Simulation summary

r²SCAN gives GaAlAs2 (P-4m2) with Te on 1.56% of the As sites (3.4×10²⁰ cm⁻³) (ordered alloy, periodic array of neutral dopants, at the undoped r2SCAN lattice, no spin-orbit coupling) (remark: the same calculation in HSE06 missed its lab check; the sampled k-points may miss some valleys) an E<sub>F</sub> relative to the VB edge of 1.798 eV, an absorption-edge blueshift of 0.305 eV, an electron effective mass from the plasma frequency of 0.277 mₑ and an unscreened plasma frequency of 1.30 eV.